DFT results

| Formula | Space group | System | Functional | Remark | Defect formation enthalpy ΔHf [eV] |
|---|---|---|---|---|---|
| orthorhombic GaRh₅S₈ | F222 | neutral Ga on the Rh site (6-fold site), relative to the pure elements, supercell of 28 atoms | PBEsol | - | -0.47 |
| Hf2ZrNi4Si4 | C2/m | neutral Hf vacancy, 33-atom cell, from the pure elements | HSE06 | doubtful: it includes the strain energy of another functional's geometry | 4.54 |